Calculated properties

Q: What does r2SCAN give for $\mathrm{O_{i}}$–$\mathrm{H_{i}}$ in monoclinic hafnium dioxide [P2$_{1}$/c] (net magnetization 1 μB (q = +2), 0 μB (q = +1), metastable geometry for q = +1) (remark: the pair isn't bound at some charges; one charge is only metastable; this method missed its lab check)?
A: The (+2/+1) defect level above the top of the valence band is 0.23 eV and the (+2/+1) defect level below the bottom of the conduction band is 4.35 eV.

Q: What does binary-encounter-Bethe (BEB) theory on Hartree-Fock orbitals with an ωB97M-V threshold give for gaseous ScCl3(thf) (name: trichloro(tetrahydrofuran)scandium) (remark: not checked against measurements)?
A: The maximum total electron-impact ionization cross section is 22.6 Å² and the electron energy at the ionization cross section maximum is 76 eV.

Q: What does r2SCAN on r2SCAN+rVV10 geometries give for a Cl atom (bonded to 2 Zr of the surface) of reacted PCl3 (split into Cl2P (on O and Zr) and Cl (on Zr)) on bare, unpassivated ($\bar{1}$11) surface of the monoclinic polymorph of ZrO$_{2}$ (0.75 nm⁻² coverage) (remark: other products may be lower)?
A: The ground-state QTAIM charge of Cl is -0.71 e, the atoms-in-molecules (AIM) charge on Cl with the core vacancy present and its charge counted is 0.01 e and the ΔN$_{Bader}$ of the adsorbate (core-hole state minus ground state, overestimates charge transfer) is 0.23.

Task: estimate the HISS result for Au on Ga's site in zinc-blende GaAs [F-43m] (net spin 1 μB at charge -1 and 0 μB at charge -2).
Answer: ΔQ (-1/-2) 2.41 amu^½ Å and maximum atomic displacement between charge states -1 and -2 0.08 Å

Task: estimate the HSE06 result for N on O's site next to P on Si's site in HfSiO4 [I41/amd] (charge +1, spin 1/2, about Cs symmetry, nucleus: P with 3 O at 1.54 Å and 1 N at 1.63 Å, part of the defect, 1.63 Å from the atom with the most spin) (remark: the isotropic part lacks core polarization).
Answer: ³¹P principal hyperfine coupling constant (smallest in magnitude) -85.7 MHz, median-magnitude eigenvalue of A(³¹P) -86.3 MHz and ³¹P A-tensor principal component of greatest magnitude -92.6 MHz

Task: estimate the PBEsol on HSE06 geometries result for F on O's site next to F on O's site in rutile TiO2 [P42/mnm] (charge 0, spin 1, about C2 symmetry, nucleus: Ti with 6 O at 1.91 to 2.00 Å, 3.56 Å from the atom with the most spin, mean of 2 alike) (remark: hardly checked against measurements for such a metal; much of the isotropic part may be the PAW potential's error; the orbital term is left out, and may be large).
Answer: ⁴⁷Ti isotropic hyperfine coupling constant -0.56 MHz

Task: estimate the rev-vdW-DF2 result for the reaction Si2Cl6* → SiCl2SiCl3* + Cl* on Si-terminated PtSi(011) (axes b < a < c) precovered with 3.8 CH2CHCH2 per nm² (simulation cell of 1.58 nm² in the surface plane) (remark: the barrier may be too high, as the path starts above the reactants' lowest state; the barrier may be too low, as DFT didn't follow the whole path).
Answer: transition-state Si–Cl bond length for the bond being broken 2.53 Å, absolute value of the transition-state imaginary frequency, frozen slab 102 cm⁻¹, Q$_{ads}$^TS (Bader, net) -0.68 e and ZPVE correction to the forward barrier height -0.05 eV

Q: What does r2SCAN give for cleavage on the (001) plane of BaTiO3 [P4mm] (tetragonal perovskite structure, cut between atomic planes 1.97 Å apart, with O outermost on one side and Ba on the other) (remark: in r2SCAN the structure is unstable, or nearly so, even before it's strained; may depend on the slab's thickness)?
A: The maximum atomic moment m$_{max}$ in the large-separation limit of rigid cleavage is 0.18 μB.

Q: What does ωB97X-D3(BJ) give for the gas-phase reaction Si(CH$_{3}$)$_{3}$(N(CH$_{3}$)$_{2}$) + HBr → SiBr(CH$_{3}$)$_{2}$(N(CH$_{3}$)$_{2}$) + CH$_{4}$?
A: The d(Si–Br) of the new bond in the first product is 2.26 Å, the Mayer bond order between the newly bonded Si and Br atoms in the first product is 1.05, the charge on Si in the first product from Hirshfeld population analysis is 0.39 e, the H-C bond length in the second product (bond formed by the reaction) is 1.10 Å and the Mayer bond order between the newly bonded H and C atoms in the second product is 1.00.

Task: estimate the HISS result for $\mathrm{H_{i}}$–$\mathrm{V_{Si}}$ in β-trisilicon tetranitride (net magnetization 0 μB (q = -1), 1 μB (q = -2), metastable geometry for q = -1) (remark: one charge is never the lowest (negative U); such barriers missed their lab check, and real ones can be far lower).
Answer: Marcus barrier for hole capture in charge state -2 0.33 eV

Task: estimate the PBEsol on HSE06 geometries result for the point defect $\mathrm{Li_{Mg}}$ in MgO (magnesia) [Fm$\bar{3}$m] (charge +1, spin 1, about Cs symmetry, nucleus: O with 6 Mg at 2.08 to 2.14 Å, 2.96 Å from the atom with the most spin, mean of 2 alike) (remark: HSE06, which gave the structure, may spread the hole too far).
Answer: isotropic ¹⁷O HFCC -0.64 MHz, electron–nuclear dipolar coupling constant T for ¹⁷O (A∥ = A$_{iso}$ + 2T) -3.11 MHz, ¹⁷O NQCC -0.70 MHz and net spin within the atom's Voronoi cell 0.043 electrons

Task: estimate the r2SCAN result for an In atom (bonded to 6 O; 2.81 Å from the defect) at interstitial H (charge -1; as a hydroxyl; nearest metals Zn at 2.3 Å, Zn at 2.4 Å, Zn at 2.5 Å, Zn at 2.6 Å and In at 2.8 Å) in In-Ga-Zn oxide (amorphous, 2:1:3 metal atomic ratio) (remark: such values missed their lab check, which had only other elements; a learned potential made the glass; metals trap two of the electrons, and in HSE06 such forms are almost never as stable as charge +1; includes a lasting rearrangement of the glass; the sign means little, as η is near 1).
Answer: indium-115 quadrupolar coupling C_Q -142 MHz and asymmetry parameter η of the electric field gradient tensor 0.92